Computed values

Task: estimate the r2SCAN+rVV10 with HSE06 band edges result for Fm-3m KCl(100) on P-3m1 CaMg2As2(0001).
Answer: valence band step from CaMg2As2 to KCl -4.56 eV and conduction band step from CaMg2As2 to KCl 0.196 eV